With PBEsol+D4+SOC, we obtain for Sb3Se4 [P6_3/m, #176] (remark: doubtful: it includes the strain energy of another functional's geometry) a formation energy of -0.05 eV/atom.

Calculations on CaBa2As2 [Ibam, #72] with HSE06 yield a formation energy of -1.28 eV/atom.

Calculations on Sn4Ag3Co [P-3m1, #164] with BLYP (remark: doubtful: it includes the strain energy of another functional's geometry) yield a formation energy of 0.16 eV/atom.

With MACE-MPA-0 (machine-learned potential), we obtain for In5NiY3 [P-62m, #189] a formation energy of -0.49 eV/atom.

Calculations on Au4PdU [F-43m, #216] with SevenNet-l3i5 (machine-learned potential) yield a formation energy of -0.12 eV/atom.

Calculations on HgSnSTe [P21/m] with rMS-RPBEl (remark: doubtful: it includes the strain energy of another functional's geometry) yield a formation energy of -0.11 eV/atom.

Calculations on CdHg2La [Fm-3m, #225] with PET-MAD-S 1.6 (machine-learned potential) yield a formation energy of -0.49 eV/atom.

With MACE-MPA-0 (machine-learned potential), we obtain for Ga2BiO5 [C2/c] a formation energy of -1.59 eV/atom.

With r2SCAN, we obtain for Si2GeO6 [C222] a formation energy of -2.60 eV/atom.

Calculations on BiAlBa6Sb [P-6, #174] with r2SCAN-L (remark: doubtful: it includes the strain energy of another functional's geometry) yield a formation energy of -0.69 eV/atom.

Calculations on Cu3KS2 [R-3m, #166] with r2SCAN+rVV10 (remark: doubtful: it includes the strain energy of another functional's geometry) yield a formation energy of -0.44 eV/atom.

With HSE06+D3(BJ), we obtain for Si2H2Cl4 [P2_1/c, #14] (remark: doubtful: it includes the strain energy of another functional's geometry) a formation energy of -0.86 eV/atom.

With rVV10, we obtain for Sc2LaO4 [Cmcm, #63] (remark: doubtful: it includes the strain energy of another functional's geometry) a formation energy of -3.54 eV/atom.

With r2SCAN+rVV10, we obtain for Ga2InZn3Ru8Ti2 [I4/mmm, #139] (remark: doubtful: it includes the strain energy of another functional's geometry) a formation energy of -0.26 eV/atom.

With PBEsol, we obtain for Al4Ni5W [P4/mmm, #123] a formation energy of -0.52 eV/atom.

Calculations on NbTaAs2 [P3m1, #156] with PET-MAD-S 1.6 (machine-learned potential) yield a formation energy of 0.04 eV/atom.

Calculations on TiCo5Al4 [P4/mmm] with TM (remark: doubtful: it includes the strain energy of another functional's geometry) yield a formation energy of -0.57 eV/atom.

With rev-vdW-DF2, we obtain for CuTiS3 [P21/m] a formation energy of -0.82 eV/atom.

Calculations on YCsCl2Br2 [R3m, #160] with r2SCAN yield a formation energy of -2.31 eV/atom.

With HSE06, we obtain for TiZrSc6 [Pmm2, #25] (remark: doubtful: it includes the strain energy of another functional's geometry) a formation energy of 0.00 eV/atom.

Calculations on AlZr6Mg [Cmmm, #65] (Cmmm configuration) with PBEsol yield a formation energy of -0.16 eV/atom.

With r2SCAN, we obtain for ZnNiY2 [P4/mmm, #123] a formation energy of -0.37 eV/atom.

Calculations on ZrPt2TeSe5 [Cm, #8] with optPBE-vdW yield a formation energy of -0.61 eV/atom.

With r2SCAN, we obtain for Al2Ga2BP5 [R3m, #160] a formation energy of -0.44 eV/atom.

Calculations on GaAlSSe2 [P4_3, #78] with r2SCAN yield a formation energy of -0.88 eV/atom.

With vdW-DF-cx, we obtain for Bi2SO5 [P1, #1] a formation energy of -1.44 eV/atom.

With HSE06, we obtain for Li4FeAs2 [Immm] (remark: doubtful: it includes the strain energy of another functional's geometry) a formation energy of -0.35 eV/atom.

Calculations on CuRuNb [I4mm, #107] with RPA@r2SCAN yield a formation energy of -0.11 eV/atom.

With TM, we obtain for Al10Cu2PtAg3 [Amm2, #38] (remark: doubtful: it includes the strain energy of another functional's geometry) a formation energy of -0.10 eV/atom.

With rev-vdW-DF2, we obtain for MnN2O2 [P-3m1, #164] a formation energy of -1.03 eV/atom.

Calculations on ScInB2N4 [P4/mmm] with WC (remark: doubtful: it includes the strain energy of another functional's geometry) yield a formation energy of 0.34 eV/atom.

With PBEsol, we obtain for PbSnSSe [P2/m, #10] a formation energy of -0.48 eV/atom.